Q: What does r2SCAN give for a Ga atom (bonded to 4 O; 2.59 Å from the defect) at an O vacancy (charge +2; the missing O was bonded to 3 Ga; nearest metals Ga at 1.8 Å, Ga at 2.4 Å, Ga at 2.6 Å, Ga at 2.9 Å and Ga at 3.3 Å) in amorphous gallium zinc oxide with an atomic Ga:Zn ratio of 5:1 (remark: not checked against measurements; a learned potential made the glass; includes a lasting rearrangement of the glass; without the cell's charged background, about 0.2 eV higher per unit of positive charge; with the core hole its sign may differ)?
A: The initial-state ΔBE(Ga 1s) vs. the Ga mean in the defect-free film is 0.39 eV and the initial-state Ga 1s core-level binding energy shift relative to the same atom in the defect-free structure is 0.04 eV.